With r²SCAN-D4//ωB97X-D3(BJ), we obtain for the gas-phase dissociative electron attachment e⁻ + HfCl4(NH3) → HfCl4⁻ + NH3 (remark: not checked against measurements) a thermochemical threshold E$_{th}$(0 K) of -0.18 eV. With PBE0-D3(BJ)//ωB97X-D3(BJ), we obtain for the gas-phase ion-pair formation e⁻ + SiCl2(SMe2) → SiCl2⁻ + Me2S⁺ + e⁻ (remark: not checked against measurements) a thermochemical threshold E$_{th}$(0 K) of 8.02 eV. With CCSD(T)//ωB97X-D3(BJ), we obtain for the gas-phase ion-pair formation e⁻ + Os(OH)2 → Os(OH)⁺ + OH⁻ + e⁻ (remark: not checked against measurements; a ground state's spin is unsure) a thermochemical threshold E$_{th}$(0 K) of 10.92 eV. Calculations on the dissociative (e,2e) reaction of gas-phase PbCl$_{3}$ leading to neutral PbCl$_{2}$ and the Cl⁺ ion with r²SCAN-D4//ωB97X-D3(BJ) (remark: not checked against measurements) yield a thermochemical threshold E$_{th}$(0 K) of 14.31 eV. With r²SCAN-D4//ωB97X-D3(BJ), we obtain for the gas-phase dissociative electron attachment e⁻ + SiMe(OH)3 → SiMe(OH)2 + OH⁻ (remark: not checked against measurements) a thermochemical threshold E$_{th}$(0 K) of 3.95 eV. With ωB97M-V//ωB97X-D3(BJ), we obtain for the gas-phase dissociative ionization e⁻ + Mo(CO)2(PMe3) → Mo(CO)2 + PMe3⁺ + 2 e⁻ (remark: not checked against measurements; a ground state's spin is unsure) a thermochemical threshold E$_{th}$(0 K) of 10.08 eV. With ωB97M-V//ωB97X-D3(BJ), we obtain for the gas-phase dissociative ionization e⁻ + n-C3F7I → C2F5 + CF2I⁺ + 2 e⁻ (parent molecule: heptafluoro-1-iodopropane) a thermochemical threshold E$_{th}$(0 K) of 11.76 eV. Calculations on the gas-phase dissociative ionization e⁻ + SnH2(NMe2)2 → SnH(NMe2)2 + H⁺ + 2 e⁻ with ωB97M-V//ωB97X-D3(BJ) (remark: not checked against measurements) yield a thermochemical threshold E$_{th}$(0 K) of 16.44 eV. Calculations on the gas-phase dissociative ionization e⁻ + AsClBr2 → AsBr2 + Cl⁺ + 2 e⁻ with B2GP-PLYP-D3(BJ)//ωB97X-D3(BJ) (remark: not checked against measurements) yield a thermochemical threshold E$_{th}$(0 K) of 15.94 eV. Calculations on the gas-phase electron-impact dissociative ionization e + ZrCl$_{4}$(C$_{2}$H$_{4}$) → ZrCl$_{3}$(C$_{2}$H$_{4}$)⁺ + Cl + 2e with r²SCAN-D4//ωB97X-D3(BJ) (remark: not checked against measurements) yield a thermochemical threshold E$_{th}$(0 K) of 11.19 eV. With PBE0-D3(BJ)//ωB97X-D3(BJ), we obtain for the gas-phase dissociative electron attachment e⁻ + ZrCl4(NCMe) → ZrCl4⁻ + MeCN (NCMe: acetonitrile) (remark: not checked against measurements) a thermochemical threshold E$_{th}$(0 K) of -0.87 eV. Calculations on the gas-phase dissociative electron attachment e⁻ + SnH2(NH2)2 → SnH(NH2)2⁻ + H with B2GP-PLYP-D3(BJ)//ωB97X-D3(BJ) (remark: not checked against measurements) yield a thermochemical threshold E$_{th}$(0 K) of 1.11 eV. Calculations on formation of a rearranged CCl$_{3}$CH$_{2}$⁺ ion via e⁻ + CH$_{3}$CCl$_{3}$ → CCl$_{3}$CH$_{2}$⁺ + H + 2e⁻ in the gas phase (parent molecule: 1,1,1-trichloroethane) with r²SCAN-D4//ωB97X-D3(BJ) yield a thermochemical threshold E$_{th}$(0 K) of 11.77 eV. With B2GP-PLYP-D3(BJ)//ωB97X-D3(BJ), we obtain for the gas-phase dissociative electron attachment e⁻ + TeMeBr → TeMe + Br⁻ (remark: not checked against measurements) a thermochemical threshold E$_{th}$(0 K) of -1.11 eV. With B2GP-PLYP-D3(BJ)//ωB97X-D3(BJ), we obtain for the electron-attachment-induced fragmentation of vapor-phase CClI$_{3}$ into CClI$_{2}$⁻ and neutral I (remark: not checked against measurements) a thermochemical threshold E$_{th}$(0 K) of -0.60 eV. Calculations on the gas-phase dissociative electron attachment e⁻ + GeCl3(SMe) → GeCl3⁻ + SMe with ωB97M-V//ωB97X-D3(BJ) (remark: not checked against measurements) yield a thermochemical threshold E$_{th}$(0 K) of -0.85 eV.